hybrid DFT (HSE06) gives Pd$_{5}$Te [#12] a density of electronic states g(E) within roughly 0.4 eV on either side of the Fermi level of 0.390 states/eV per atom.
DFT (PBEsol) gives a (1 0 0)-oriented surface of orthorhombic CaPtH4 [Immm, orthorhombic] (5.8 Å film) a surface energy σ of 0.69 J/m2.
DFT (PBEsol) predicts that a neutral Hf-on-Nb antisite defect (Hf$_{\mathrm{Nb}}$) in NbZr$_{2}$HfN$_{4}$ [#119] (periodic cell with 32 atoms) has a density of electronic states g(E) within roughly 0.4 eV on either side of the Fermi level of 0.363 states/eV per atom.
hybrid DFT (HSE06) predicts that a neutral Cd vacancy defect (Vac$_{\mathrm{Cd}}$) in Bi$_{2}$SnCd [#122] (32-atom supercell, referenced to the pure elements) (remark: doubtful: it includes the strain energy of another functional's geometry) has a ΔE$_{f}$ of 1.16 eV.
DFT (PBEsol) gives Ta5Nb4Ru [P4/mmm] an incompressibility of 209 GPa.
DFT (PBEsol) gives Mo substituting for Mn in Mn2Ni5Si [Pbam] (1 in 8) a substitution energy E$_{sub}$ of 1.05 eV.
DFT (PBEsol) predicts that a (100) slab of In$_{2}$Ag$_{8}$Mg [#12] (14.3 Å thin film) has a density of electronic states g(E) within roughly 0.2 eV on either side of the Fermi level of 0.347 states/eV per atom.
hybrid DFT (HSE06) gives a (110) slab of ZnCd$_{2}$SSe$_{2}$ [#36] (12.4 Å thin film) a theoretical bandgap energy of 1.84 eV.